At the r²SCAN+rVV10 with HSE06 band edges level, WS2(0001) (P63/mmc)/Xe(111) (Fm-3m) shows a hole barrier from WS2 into Xe of 2.41 eV and an electron barrier from Xe into WS2 of -3.05 eV.

According to r²SCAN+rVV10 with HSE06 band edges, P4/nmm AgLaOS(001) on Fd-3m MgAl2O4(100) has a hole barrier from AgLaOS into MgAl2O4 of 2.32 eV and an electron barrier from MgAl2O4 into AgLaOS of -2.56 eV.

According to r²SCAN+rVV10 with HSE06 band edges, KNdTe2(0001) (R-3m)/BaCl2(001) (Pnma), lattice match 3 (remark: 4f levels left out) has a hole barrier from KNdTe2 into BaCl2 of 3.30 eV and an electron barrier from BaCl2 into KNdTe2 of -1.36 eV.

At the r²SCAN+rVV10 with HSE06 band edges level, Bi2GeO5(100) (Cmc21)/ZrS3(001) (P21/m) shows a hole barrier from Bi2GeO5 into ZrS3 of -1.05 eV and an electron barrier from ZrS3 into Bi2GeO5 of 0.520 eV.

According to r²SCAN+rVV10 with HSE06 band edges, PtGeSe(010) (Pca21)/CuAlTe2(001) (I-42d) has a hole barrier from PtGeSe into CuAlTe2 of -0.384 eV and an electron barrier from CuAlTe2 into PtGeSe of -1.60 eV.

At the r²SCAN+rVV10 with HSE06 band edges level, Li2O(111) (Fm-3m)/SnO2(101) (P42/mnm) shows a hole barrier from Li2O into SnO2 of 1.77 eV and an electron barrier from SnO2 into Li2O of 5.59 eV.

At the r²SCAN+rVV10 with HSE06 band edges level, ZnSe(110) (F-43m)/Sb2Se3(100) (Pnma) shows a hole barrier from ZnSe into Sb2Se3 of 0.125 eV and an electron barrier from Sb2Se3 into ZnSe of 1.13 eV.

According to r²SCAN+rVV10 with HSE06 band edges, TiO2(110) (P42/mnm)/SrAu2O4(112) (I41/a) has a hole barrier from TiO2 into SrAu2O4 of -1.27 eV and an electron barrier from SrAu2O4 into TiO2 of -1.02 eV.

According to r²SCAN+rVV10 with HSE06 band edges, SiSe2(010) (Ibam)/InP(100) (F-43m) has a hole barrier from SiSe2 into InP of -1.86 eV and an electron barrier from InP into SiSe2 of -0.583 eV.

At the r²SCAN+rVV10 with HSE06 band edges level, R-3m Th3N4(0001) on P42/mnm SnO2(100) shows a hole barrier from Th3N4 into SnO2 of 2.73 eV and an electron barrier from SnO2 into Th3N4 of 2.11 eV.

According to r²SCAN+rVV10 with HSE06 band edges, K2Se(110) (Fm-3m)/BaTe3(001) (P-421m), lattice match 2 has a hole barrier from K2Se into BaTe3 of -0.290 eV and an electron barrier from BaTe3 into K2Se of 1.29 eV.

At the r²SCAN+rVV10 with HSE06 band edges level, PtGeSe(010) (Pca21)/Cs2P3(111) (Fmmm) shows a hole barrier from PtGeSe into Cs2P3 of -0.455 eV and an electron barrier from Cs2P3 into PtGeSe of -0.946 eV.